r2SCAN+rVV10 gives ThRuC2 (Amm2) a ΔEf of -0.30 eV per atom.
r2SCAN+U predicts that layered LiCrO2 has a ΔEf of -2.41 eV per atom.
r2SCAN+rVV10 gives LiZr4S7 (R3m) a ΔEf of -1.78 eV per atom.
r2SCAN predicts that Ba2MoO5 (P4mm) has a ΔEf of -2.73 eV per atom.
r2SCAN predicts that SrIr2O6 (C2/m) has a ΔEf of -1.40 eV per atom.
r2SCAN predicts that Al2Ti3O9 (C2/c) has a ΔEf of -3.29 eV per atom.
r2SCAN predicts that BaSnO2 (P2_1/c) has a ΔEf of -2.20 eV per atom.
r2SCAN predicts that La5Mg3N7 (P6_3/mmc) has a ΔEf of -1.28 eV per atom.
r2SCANh gives InTaO3 (P4mm) (NSP calculation) a ΔEf of -2.31 eV per atom.
r2SCAN predicts that TaNiGa (P63/mmc) has a ΔEf of -0.32 eV per atom.
r2SCAN gives LiGaNbN3 (P2_1) a ΔEf of -0.90 eV per atom.
r2SCAN gives NaNbN2 (R-3m) (NSP calculation) a ΔEf of -0.97 eV per atom.
r2SCAN gives Zr2TiO3 (P-62m) a ΔEf of -2.83 eV per atom.
r2SCAN predicts that RhPO4 (Cmcm) has a ΔEf of -1.71 eV per atom.
r2SCAN gives Zr2TiO6 (Pbcn) a ΔEf of -3.59 eV per atom.
r2SCAN+rVV10 gives LiMgTiWO6 (R3) a ΔEf of -2.75 eV per atom.